Calculations on the (010) surface of Cu2HgSiS3Se (Cm) (15.5 Å film) with DFT (PBEsol) yield a CBM depth below vacuum of 4.7 eV.

Calculations on a (0 1 0)-oriented surface of Lu2Si2O7 (P2_1/c) (film thickness 5.3 Å) with HISS yield a CBM depth below vacuum of 2.2 eV.

Calculations on a thin (110)-oriented layer of MgGeO3 (approximately 8 Å thick) with DFT-LDA yield a CBM depth below vacuum of 4.6 eV.

Calculations on a (11-20) film of Ga4BP4Sb (about 8 Å thick (on the ordered crystal's own axes), with As for the outermost P) with HISS yield a CBM depth below vacuum of 4.1 eV.

Calculations on the (100) surface of Li2SrAsH (Cmcm) (8.4 Å film) with HISS yield a CBM depth below vacuum of 2.0 eV.

Calculations on a (1 0 0)-oriented surface of Rb2AuCuTe2 (C2/m) (film thickness 8.0 Å) with DFT-LDA yield a CBM depth below vacuum of 2.3 eV.

Calculations on the (001) surface of BeTl2GeTe4 (I-42m) (9.8 Å film) with HSE06 hybrid DFT yield a CBM depth below vacuum of 4.4 eV.

Calculations on a 2D slab of SrHI (P4/nmm) (1-layer) with HISS yield a CBM depth below vacuum of 2.2 eV.

With r2SCAN+D4, we obtain for a (11-20)-oriented surface of MgCd3SeTe3 (P3m1) (film thickness 11.3 Å) a CBM depth below vacuum of 3.8 eV.

Calculations on a (1 0 0)-oriented surface of SrCuSeF (P4/nmm) (film thickness 8.0 Å) with SOGGA yield a CBM depth below vacuum of 2.6 eV.

Calculations on a (0 0 1)-oriented surface of Ca2WO5 (C2) (film thickness 16.1 Å) with BLYP yield a CBM depth below vacuum of 1.4 eV.

With MVS, we obtain for the (110) surface of half-Heusler VRuSb (F-43m) (10.6 Å film) a CBM depth below vacuum of 4.3 eV.

With HSE06 hybrid DFT, we obtain for a (0 0 1)-oriented surface of HgS (Pmmn) (film thickness 12.4 Å) a CBM depth below vacuum of 5.4 eV.

Calculations on a thin (11-20)-oriented layer of MgCd2HgTe4 (approximately 9 Å thick) with HSEsol yield a CBM depth below vacuum of 3.7 eV.

Calculations on a (0 1 0)-oriented surface of CdZnO2 (Cmc2_1) (film thickness 12.6 Å) with BEEF-vdW yield a CBM depth below vacuum of 5.4 eV.

Calculations on a (1 0 0)-oriented surface of SrReO3 (C2/m) (film thickness 12.3 Å) with HSE06 hybrid DFT yield a CBM depth below vacuum of 2.1 eV.

Calculations on a (1 0 0)-oriented surface of MgGaNO (Pca2_1) (film thickness 8.4 Å) with r2SCAN meta-GGA yield a CBM depth below vacuum of 3.1 eV.

With r2SCAN+SOC, we obtain for the (110) surface of NaBaHgBi (F-43m) (5.7 Å film) a CBM depth below vacuum of 2.3 eV.

With r2SCAN meta-GGA, we obtain for a (0 1 0)-oriented surface of Tl2HfSe3 (P2_1/m) (film thickness 7.9 Å) a CBM depth below vacuum of 3.4 eV.

With TPSS, we obtain for a 2D slab of Hf3ZrS2Se6 (Pm) (2-layer slab) a CBM depth below vacuum of 5.1 eV.

With DFT (PBEsol), we obtain for a (1 0 0)-oriented surface of In3GaAl2N6 (C2) (film thickness 5.0 Å) a CBM depth below vacuum of 4.4 eV.

With r2SCAN meta-GGA, we obtain for a (1 0 0)-oriented surface of CdHgSSe (Pmn2_1) (film thickness 4.2 Å) a CBM depth below vacuum of 3.9 eV.

With r2SCAN+rVV10, we obtain for a sheet of YHSe2 (P21/m) (1 layer) a CBM depth below vacuum of 4.1 eV.

With LDA+SOC, we obtain for a (1 1 0)-oriented surface of B2PAs (I-42d) (film thickness 11.5 Å) a CBM depth below vacuum of 5.4 eV.

Calculations on a (0 1 0)-oriented surface of Cu2GeSe3 (Cmc2_1) (film thickness 10.1 Å) with DFT (PBEsol) yield a CBM depth below vacuum of 4.7 eV.

Calculations on a (11-20)-oriented surface of ilmenite-type ZnSnO3 (film thickness 5.3 Å) with r2SCAN meta-GGA yield a CBM depth below vacuum of 5.1 eV.

Calculations on the (010) surface of alpha-HGaO2 (Pnma) (4.5 Å film) with r2SCAN+D3(BJ) yield a CBM depth below vacuum of 5.3 eV.

Calculations on a 2D slab of Hf4SnS10 (C2/m) (2-layer slab) with r2SCAN+D3(BJ) yield a CBM depth below vacuum of 5.4 eV.

With r2SCAN+rVV10, we obtain for a (1 0 0)-oriented surface of CaHOF (Pmn2_1) (film thickness 7.0 Å) a CBM depth below vacuum of 1.4 eV.

Calculations on the (100) surface of Ag3AsS4 (Pmn21) (11.6 Å film) with HSE06 hybrid DFT yield a CBM depth below vacuum of 4.1 eV.

With HISS, we obtain for a (1 1 0)-oriented surface of beta-ZnMoO4 (film thickness 7.2 Å) a CBM depth below vacuum of 5.0 eV.

Calculations on a (1 1 0)-oriented surface of elpasolite Rb2NaCrF6 (film thickness 8.9 Å) with HSE06 hybrid DFT yield a CBM depth below vacuum of 1.9 eV.